Computed values

MACE-MPA-0 (machine-learned potential) predicts that PdPtRuTi (No. 47) has a softest optical mode frequency at q = 0 (negative if unstable) of 115.2 1/cm.
GGA-PBEsol gives ordered GaP0.8Sb0.2 (No. 160) (under 4.5 GPa pressure) a softest optical mode frequency at q = 0 (negative if unstable) of 35.76 1/cm.
SevenNet-l3i5 (machine-learned potential) predicts that BaO6Ta2 (No. 162) has a softest optical mode frequency at q = 0 (negative if unstable) of 47.01 1/cm.
r²SCAN predicts that ReRh2 (Cmcm) (-1% biaxial strain in the (010) plane) has a softest optical mode frequency at q = 0 (negative if unstable) of 100.2 1/cm.
GGA-PBEsol gives PSc2Se (No. 166) a softest optical mode frequency at q = 0 (negative if unstable) of 176.9 1/cm, a ρph(300 K) in the ab plane of 14.28 uOhm cm, an e-ph resistivity at 300 K (I ∥ c) of 23.76 uOhm cm, an electron-phonon mass enhancement parameter λ of 0.257 and an average distance an electron travels between collisions at 300 K of 9.417 nm.
optPBE-vdW gives CaCd3Mg2 (No. 123) a softest optical mode frequency at q = 0 (negative if unstable) of 57.91 1/cm.
rigid-ion Morse (force field) predicts that MgO (P3m1) has a softest optical mode frequency at q = 0 (negative if unstable) of 69.59 1/cm.
GGA-PBEsol gives Al3P3S3Tl2 (No. 6) a softest optical mode frequency at q = 0 (negative if unstable) of 28.92 1/cm.
r²SCAN predicts that BrF3PdRbTl (No. 6) has a softest optical mode frequency at q = 0 (negative if unstable) of 24.49 1/cm, an orientationally averaged electronic relative permittivity εr,∞ of 3.199 and a direction-averaged n(0) of 1.789.
HSE predicts that AuCd2Zr (No. 123) (in the ZrAuIn2 lattice) has a softest optical mode frequency at q = 0 (negative if unstable) of 46.97 1/cm.
GGA-PBEsol gives C3Sc4 (No. 220) a softest optical mode frequency at q = 0 (negative if unstable) of 154.4 1/cm.
r2SCAN+D3(BJ) gives ZnN6 (P21/c) (+1% biaxial strain in the (100) plane) a softest optical mode frequency at q = 0 (negative if unstable) of 31.77 1/cm.
GGA-PBEsol predicts that O4RhScZn (No. 74) ((100)-plane biaxial strain: +0.75%) has a softest optical mode frequency at q = 0 (negative if unstable) of 102.7 1/cm.
GGA-PBEsol gives BaNbO6Ta (No. 8) (ε_[001] = +0.75%, uniaxial) a softest optical mode frequency at q = 0 (negative if unstable) of 81.92 1/cm, an orientationally averaged electronic relative permittivity εr,∞ of 4.077 and a direction-averaged n(0) of 2.019.
GGA-PBEsol gives H6IrPbRb (No. 156) a softest optical mode frequency at q = 0 (negative if unstable) of 58.45 1/cm, an orientationally averaged electronic relative permittivity εr,∞ of 5.432, a direction-averaged n(0) of 2.331 and a birefringence Δn (ne − no) of -0.566.
r²SCAN predicts that Sr2RuH6 (Fm-3m) has a softest optical mode frequency at q = 0 (negative if unstable) of 136.2 1/cm, an orientationally averaged electronic relative permittivity εr,∞ of 4.002, a direction-averaged n(0) of 2.001 and a birefringence Δn (ne − no) of 0.000.
MACE-MPA-0 (machine-learned potential) predicts that Al4TiGeO10 (Amm2) (on the lattice of Al4HfTiO10) has a softest optical mode frequency at q = 0 (negative if unstable) of 98.67 1/cm.
r²SCAN predicts that Cs2F5Mo (No. 123) ((001)-plane biaxial strain: -0.75%) (remark: not the ground state) has a softest optical mode frequency at q = 0 (negative if unstable) of 48.65 1/cm.
MACE-MPA-0 (machine-learned potential) gives Sc6Bi2SbS3 (C2/m) (-1.6% uniaxial strain along [010]) a softest optical mode frequency at q = 0 (negative if unstable) of 65.48 1/cm.
GGA-PBEsol predicts that CaCdHP (No. 166) (in the CaZnPH lattice) has a softest optical mode frequency at q = 0 (negative if unstable) of 84.09 1/cm.
GGA-PBEsol predicts that AlBGaInP4 (No. 6) has a softest optical mode frequency at q = 0 (negative if unstable) of 57.82 1/cm.
GFN1-xTB (tight binding) gives CGe3 (No. 166) a softest optical mode frequency at q = 0 (negative if unstable) of 41.68 1/cm.
GGA-PBEsol predicts that ordered Ga0.4Al0.6N (No. 160) ((0001)-plane biaxial strain: -1.2%) has a softest optical mode frequency at q = 0 (negative if unstable) of 92.39 1/cm, an average κL at 300 K of 133.6 W/(m K), a lattice contribution to the thermal conductivity normal to the c axis at 300 K of 161.7 W/(m K) and a direction-averaged lattice contribution to the thermal conductivity at 300 K with every element isotopically pure of 143.1 W/(m K).
PET-OMat-S (machine-learned potential) predicts that AgInSn2 (No. 123) has a softest optical mode frequency at q = 0 (negative if unstable) of 42.20 1/cm.